First-principles data

SCAN predicts that Na2BiSbO6 (space group R3) (+1% biaxial strain in the (0001) plane, other dimensions held) has an average electron effective mass of 0.44 m_e. PBEsol gives an isolated sheet of Ga4SSe3 (+0.5% equibiaxial in-plane strain) an average electron effective mass of 0.19 m_e. PBE predicts that GeTiO4 (space group F-43m) (remark: doubtful) has an average electron effective mass of 3.52 m_e. PBE gives Ba2ScTaO6 (space group P4/mmm) (-1.2% biaxial strain in the (001) plane) (remark: doubtful) an average electron effective mass of 0.44 m_e. PBEsol gives AlInN5Sc3 (space group R3m, rhombohedral) an average electron effective mass of 0.36 m_e. PBE predicts that BrMg4PTe2 (space group Pmm2, orthorhombic) has an average electron effective mass of 0.20 m_e. PBE predicts that ZnAl2O4 spinel (space group Fd-3m) (-3% biaxial strain in the (001) plane) has an average electron effective mass of 0.35 m_e. PBEsol predicts that BaO6SrTi2 (space group P4/mmm, tetragonal) (-2.4% strain along [110], no Poisson relaxation) has an average electron effective mass of 0.54 m_e. PBEsol gives Al4As3P (space group Amm2, orthorhombic) an average electron effective mass of 0.30 m_e. PBEsol predicts that C2HfO8Zr (space group I-4m2, tetragonal) (under 6 GPa pressure) has an average electron effective mass of 1.60 m_e. GLLB-SC gives Cd2MgS4Zn (space group I-4, tetragonal) an average electron effective mass of 0.23 m_e. PBEsol predicts that AlNO4 (space group P63mc) has an average electron effective mass of 0.74 m_e.